Calculated properties

We ran GGA-PBEsol on Sb3N5 (Cmcm) (-1.2% uniaxial strain along [001]) (remark: doubtful) and found that its hole effective mass (harmonic mean over directions) is 0.784 mₑ.
When Ca$_3$AsTaO$_7$ (I4mm) is calculated with PBE+D3(BJ), the volume is 13.7 Å^3/atom.
When Co4GeSi3 (R3) (-1% biaxial strain in the (10-10) plane) is calculated with GGA-PBEsol, the volume is 10.8 Å^3/atom.
We ran optB86b-vdW on ScSb2S4I (P4/mmm) and found that its DOS within ~0.2 eV of E$_F$ is 0.214 states/eV per atom.
When Ti$_2$NiCrO$_6$ (R3) is calculated with PET-OMat-S (machine-learned potential) (remark: not the ground state; without LO-TO splitting), the top zone-centre optical mode is 668 1/cm.
When Sc$_2$YN$_3$ (I4/mmm) is calculated with rev-vdW-DF2 (remark: without LO-TO splitting), the top zone-centre optical mode is 578 1/cm.
When cubic CoCaO$_3$ (12 GPa) is calculated with MACE-MPA-0 (machine-learned potential), the volume is 10.0 Å^3/atom.
When SiAl2 (P6222) is calculated with PET-OMat-S (machine-learned potential), the formation energy per atom is 0.16 eV/atom.
We ran GGA-PBEsol on vanadium mononitride (P6$_3$mc) (8 GPa) and found that its DOS within ~0.2 eV of E$_F$ is 0.431 states/eV per atom and its avg. Fermi velocity v$_F$ is 2.314 10⁵ m/s.
When SnZrPb$_2$O$_6$ (Pmm2) (ε_[100] = +0.75%, uniaxial) is calculated with GGA-PBE (remark: doubtful), the hole effective mass (harmonic mean over directions) is 1.745 mₑ.
When thorium titanate (C2/c) (+1% uniaxial deformation along [010], cell otherwise fixed) is calculated with GGA-PBEsol, the frequency of the lowest Γ-point optical mode (negative values denote imaginary frequencies) is 76.71 1/cm, the average high-frequency dielectric constant is 5.762 and the n$_∞$ (orientational average) is 2.400.
We ran r²SCAN on NbTa$_3$CN$_3$ (Cm) (12 GPa) and found that its DOS within ~0.2 eV of E$_F$ is 0.269 states/eV per atom.
When Y$_2$GeSiO$_7$ (Cm) (ε_[001] = +1.5%, uniaxial) is calculated with r²SCAN, the electron band mass is 0.48 mₑ.
When magnesium aluminum oxide spinel (Fd$\bar{3}$m) is calculated with SCAN (remark: doubtful: it includes the strain energy of another functional's geometry), the energy relative to the R3m phase is -46.96 meV/atom.
We ran PBE+U on CrNiAg$_2$F$_7$ (Imma) and found that its formation energy per atom is -2.21 eV/atom.
We ran PET-OMat-S (machine-learned potential) on Pd$_2$LaSi (R$\bar{3}$m) and found that its frequency of the lowest Γ-point optical mode (negative values denote imaginary frequencies) is 76.75 1/cm.